Calculated properties

formula & space group & system & theory & remark & result \\
\hline
monoclinic intermetallic Nb5Hf & C2/m & under uniaxial strain of -1.5% in the [100] direction & HSE06 & - & density of states within about 0.2 eV of the Fermi level 1.101 states/eV per atom; energy relative to the unstrained cell 1.361 meV/atom; uniaxial stress, positive in tension -1.968 GPa \\
monoclinic Ge7C & Cm & cell parameters taken from Si7C & r²SCAN & - & density of states within about 0.2 eV of the Fermi level 0.092 states/eV per atom \\
hexagonal gallium(I) oxide (Ga2O) & P6_3mc & - & HSE06 & - & density of states within about 0.2 eV of the Fermi level 0.100 states/eV per atom \\
tetragonal intermetallic CsKIn2Pb2 & P4mm & - & GGA-PBEsol & doubtful & density of states within about 0.2 eV of the Fermi level 0.167 states/eV per atom \\
tetragonal intermetallic ZrPtNiZn & I-4m2 & - & PBEsol+SOC & - & density of states within about 0.2 eV of the Fermi level 0.643 states/eV per atom \\
rhombohedral intermetallic LaAuZn2 & R3m & - & rMS-RPBEl & - & density of states within about 0.2 eV of the Fermi level 0.880 states/eV per atom; mean Fermi velocity 3.780 10⁵ m/s \\
hexagonal Ti4InGeN2 & P-6m2 & - & HSE06 & - & density of states within about 0.2 eV of the Fermi level 0.387 states/eV per atom \\
rhombohedral intermetallic TaNb2Au6 & R-3m & P = 4 GPa & LDA (VWN) & - & density of states within about 0.2 eV of the Fermi level 0.294 states/eV per atom \\
tetragonal intermetallic LaNiZn & P4/nmm & - & HSE06 & - & density of states within about 0.2 eV of the Fermi level 0.565 states/eV per atom \\
hexagonal intermetallic LiIr & P-6m2 & - & AM05 & - & density of states within about 0.2 eV of the Fermi level 0.640 states/eV per atom; Drude plasma energy (mean over directions) 7.077 eV; Drude plasma energy (in the basal plane) 8.660 eV; Drude plasma energy (along c) 0.513 eV; resistivity times mean free path, ρλ (mean over directions) 7.961 10⁻¹⁶ Ω m²; resistivity times mean free path, ρλ (in the basal plane) 5.323 10⁻¹⁶ Ω m² \\
tetragonal intermetallic Nb2Cu & P4/nmm & - & GGA-PBEsol & - & density of states within about 0.2 eV of the Fermi level 0.775 states/eV per atom; Drude plasma energy (mean over directions) 4.937 eV; Drude plasma energy (in the basal plane) 5.286 eV; Drude plasma energy (along c) 4.150 eV; resistivity times mean free path, ρλ (mean over directions) 9.825 10⁻¹⁶ Ω m²; resistivity times mean free path, ρλ (in the basal plane) 8.425 10⁻¹⁶ Ω m² \\
WTi2S2Se4 & Cm & - & MS0 & - & density of states within about 0.2 eV of the Fermi level 0.352 states/eV per atom \\
rhombohedral intermetallic BaIr & R-3m & - & HSE06 & - & density of states within about 0.2 eV of the Fermi level 1.104 states/eV per atom; mean Fermi velocity 3.555 10⁵ m/s \\
TiIrPtAu & Pmmm & - & vdW-DF3-opt1 & - & density of states within about 0.2 eV of the Fermi level 0.403 states/eV per atom; mean Fermi velocity 2.830 10⁵ m/s \\
tetragonal intermetallic Pt2AgCu3 & P4/mmm & - & GGA-PBEsol & - & density of states within about 0.2 eV of the Fermi level 0.507 states/eV per atom; shear modulus (Hill average) 64.09 GPa; Young's modulus (Hill average) 172.8 GPa; elastic constant C11 290.1 GPa; elastic constant C12 126.2 GPa; elastic constant C13 171.3 GPa \\
hcp gold & - & +1% [11-20] uniaxial strain, lateral dimensions fixed & OFR2 & - & density of states within about 0.2 eV of the Fermi level 0.294 states/eV per atom; mean Fermi velocity 13.19 10⁵ m/s \\
trigonal GaAl2BSb4 & P3m1 & - & revTPSS & - & density of states within about 0.2 eV of the Fermi level 0.043 states/eV per atom \\
1T-titanium ditelluride & - & under uniaxial strain of +0.5% in the [1-100] direction & HSE06+D3(BJ) & - & density of states within about 0.2 eV of the Fermi level 0.321 states/eV per atom; mean Fermi velocity 5.375 10⁵ m/s; energy relative to the unstrained cell 0.181 meV/atom; uniaxial stress, positive in tension 0.495 GPa \\
rhombohedral ordered Sn0.25Ge0.625Si0.125 & R3m & - & r²SCAN & - & density of states within about 0.2 eV of the Fermi level 0.123 states/eV per atom \\
tetragonal ZrNiCuSi2 (zirconium nickel copper silicide) & I-4m2 & under uniaxial strain of -1.2% in the [100] direction & HISS & - & density of states within about 0.2 eV of the Fermi level 0.178 states/eV per atom; energy relative to the unstrained cell 1.352 meV/atom; uniaxial stress, positive in tension -2.572 GPa \\
B19 TiPt & Pmma & +1.5% uniaxial strain along [001] & GGA-PBEsol & - & density of states within about 0.2 eV of the Fermi level 0.979 states/eV per atom; mean Fermi velocity 3.421 10⁵ m/s; energy relative to the unstrained cell 2.741 meV/atom; uniaxial stress, positive in tension 3.859 GPa \\
tetragonal LuGeS & P4/nmm & - & AM05+U & - & density of states within about 0.2 eV of the Fermi level 0.303 states/eV per atom \\
tetragonal intermetallic Nb2PtPd & P4/mmm & - & r²SCAN & - & density of states within about 0.2 eV of the Fermi level 0.674 states/eV per atom; Drude plasma energy (mean over directions) 6.559 eV; Drude plasma energy (in the basal plane) 6.570 eV; Drude plasma energy (along c) 6.537 eV; resistivity times mean free path, ρλ (mean over directions) 7.981 10⁻¹⁶ Ω m²; resistivity times mean free path, ρλ (in the basal plane) 7.852 10⁻¹⁶ Ω m² \\
rhombohedral Sc3S2 (scandium sulfide) & R-3m & - & HISS & - & density of states within about 0.2 eV of the Fermi level 0.526 states/eV per atom \\
tetragonal intermetallic Zr2VRh & P4/mmm & - & r²SCAN & - & density of states within about 0.2 eV of the Fermi level 1.083 states/eV per atom; mean Fermi velocity 3.180 10⁵ m/s \\
cubic intermetallic Ti3Sn & Pm-3m & - & rSCAN & - & density of states within about 0.2 eV of the Fermi level 1.231 states/eV per atom; mean Fermi velocity 1.902 10⁵ m/s \\
monoclinic intermetallic VCu & P2_1/m & - & GGA-PBEsol & - & density of states within about 0.2 eV of the Fermi level 0.909 states/eV per atom; Drude plasma energy (mean over directions) 5.197 eV; resistivity times mean free path, ρλ (mean over directions) 7.195 10⁻¹⁶ Ω m² \\
tetragonal intermetallic Ti2WIn & P4/mmm & under uniaxial strain of +1% in the [110] direction & MS2 & - & density of states within about 0.2 eV of the Fermi level 0.605 states/eV per atom; mean Fermi velocity 3.558 10⁵ m/s \\
hexagonal intermetallic PtIr2Cu3 & P-6m2 & cell parameters taken from PtNi2Cu3 & HSE06 & - & density of states within about 0.2 eV of the Fermi level 0.567 states/eV per atom \\
tetragonal intermetallic Ru2CuAl & P4/mmm & cell parameters taken from Pt2CuAl & GGA-PBEsol & - & density of states within about 0.2 eV of the Fermi level 1.123 states/eV per atom; mean Fermi velocity 3.262 10⁵ m/s \\
rhombohedral TiZrPbSe6 (titanium zirconium lead selenide) & R3 & - & r²SCAN+rVV10 & - & density of states within about 0.2 eV of the Fermi level 0.637 states/eV per atom \\
orthorhombic Zr2NbVN4 (zirconium niobium vanadium nitride) & Pmm2 & - & r²SCAN & - & density of states within about 0.2 eV of the Fermi level 0.533 states/eV per atom \\